Simulation summary

Formula; Symmetry; System; Theory; Remark; Fermi contact hyperfine coupling of ¹⁷⁵Lu [MHz]; Anisotropic ¹⁷⁵Lu hyperfine constant b (A∥ = a + 2b) [MHz]
monoclinic HfO2; P21/c; interstitial copper atom adjacent to a lutetium-on-hafnium substitution (Cu_i–Lu_Hf), charge -1, spin 1/2, about C1 symmetry, nucleus: Lu with 7 O at 2.20 to 2.31 Å and 1 Cu at 2.64 Å, part of the defect, 2.64 Å from the atom with the most spin; PBEsol on HSE06 geometries; "this charge is never the stable one; the isotropic part lacks core polarization"; 0.23; -0.30